First-principles data

Formula & Space group & Theory & Remark & Magnetization M [μB per atom] \\
\hline
orthorhombic La$_{2}$(SO$_{4}$)$_{3}$ & C222, #21 & r²SCAN & - & 0.00 \\
trigonal HgPt$_{2}$Se$_{3}$ & P$\bar{3}$m1, #164 & r²SCAN & - & 0.00 \\
orthorhombic TlRaCl$_{3}$ & Pnma, #62 & r²SCAN & - & 0.00 \\
monoclinic Ba$_{4}$NI$_{2}$Cl$_{3}$ & C2, #5 & r²SCAN & - & 0.00 \\
trigonal Fr$_{2}$HfCl$_{6}$ & P$\bar{3}$m1, #164 & HSEsol & - & 0.00 \\
orthorhombic CsTmZnSe$_{3}$ & Cmcm, #63 & r²SCAN & 4f moments left out & 0.00 \\
KLiB2O4 & Pmn21 & HSE06 & - & 0.00 \\
triclinic HSi$_{2}$O$_{3}$Cl & P1, #1 & optB86b-vdW & - & 0.00 \\
orthorhombic NiMnS$_{2}$ & Pmc2$_{1}$, #26 & r²SCAN & - & 0.75 \\
cubic LaGaGe & P2$_{1}$3, #198 & r²SCAN & - & 0.00 \\
cubic Ta$_{2}$NiOs & Fm$\bar{3}$m, #225 & r²SCAN & - & 0.00 \\
tetragonal VF$_{2}$ & P4$_{2}$/mnm, #136 & PBE & - & 0.00 \\